{"compound": "ABC-type thermal ALD of Ir on Ir(111) (A = Ir(acac)3, B = O2, C = H2)", "system": "doses: 10 Pa for 2 s then 100 Pa for 10 s then 100 Pa for 10 s, with 5 s purges, acac: acetylacetonate", "method": "a mean-field microkinetic model on r²SCAN+rVV10//rev-vdW-DF2 (worse than guessing on published processes)", "remark": "this model missed its lab check; the model has no sink for the precursor's carbon, so any that stays limits growth; no growth of Ir; that may be false, as this functional puts deposition too far uphill", "net number of Ir atoms deposited per unit area per cycle at 100 °C [atoms/nm²]": 0.034}